Computed values

Within PET-OMat-S (machine-learned potential), the (010) surface of AlInScN₃ [C2/c] (9.3 Å slab) is found to have a surface energy σ of 1.87 J/m2.